iridium thermal ALD on Ir(111), precursor IrH(CO)₄, second reactant O₂, third reactant H₂ (doses: 10 Pa for 2 s then 100 Pa for 10 s then 100 Pa for 10 s, with 5 s purges) was studied in a mean-field microkinetic model on optB88-vdW//rev-vdW-DF2 (worse than guessing on published processes) (remark: this model missed its lab check; the model has no sink for the precursor's carbon, so any that stays limits growth; no sign that the precursor is stable), where its atomic layer deposition window, upper temperature (scanned 50–400 °C) equals 50 °C.
the Rh(hfac)(CO)₂/HCHO thermal ALD process for Rh on Rh(111) (doses: 10 Pa for 2 s then 100 Pa for 10 s, with 5 s purges, hfac: hexafluoroacetylacetonate) was studied in a mean-field microkinetic model on optB88-vdW//rev-vdW-DF2 (worse than guessing on published processes) (remark: this model missed its lab check; the model has no sink for the precursor's carbon, so any that stays limits growth; no sign that the precursor is stable), where its atomic layer deposition window, upper temperature (scanned 50–400 °C) equals 400 °C.
Within a mean-field microkinetic model on optB88-vdW//rev-vdW-DF2 (worse than guessing on published processes), the Ru(butadiene)(ethylbenzene)/N₂H₄ thermal ALD process for Ru on Ru(0001) (doses: 10 Pa for 2 s then 100 Pa for 10 s, with 5 s purges, PhEt: ethylbenzene) (remark: this model missed its lab check; the precursor already loosens a ligand as it lands; the model has no sink for the precursor's carbon, so any that stays limits growth; no sign that the precursor is stable) is found to have an atomic layer deposition window, upper temperature (scanned 50–400 °C) of 400 °C.
Within a mean-field microkinetic model on rev-vdW-DF2 (worse than guessing on published processes), Mo-on-Mo(110) thermal ALD (MoH(C5H5)(CO)3 → O₂ → H₂) (doses: 10 Pa for 2 s then 100 Pa for 10 s then 100 Pa for 10 s, with 5 s purges) (remark: this model missed its lab check; the model has no sink for the precursor's carbon, so any that stays limits growth; no sign that the precursor is stable; saturation is unsure, as dense layers rebuild the surface; rests on which adsorbates are assumed to crowd each other; the precursor may go on decomposing, so the real window may end far lower; the film may be impure) is found to have an atomic layer deposition window, upper temperature (scanned 50–400 °C) of 400 °C.
RhAl-on-RhAl(110) thermal ALD (Al/Rh-terminated starting surface, RhF₆ pulse, then AlI₃ pulse, then H₂ pulse) (doses: 10 Pa for 2 s then 100 Pa for 10 s then 100 Pa for 10 s, with 5 s purges) was studied in a mean-field microkinetic model on r2SCAN+rVV10//rev-vdW-DF2 (worse than guessing on published processes) (remark: this model missed its lab check; saturation is unsure, as dense layers rebuild the surface), where its atomic layer deposition window, upper temperature (scanned 50–400 °C) equals 400 °C.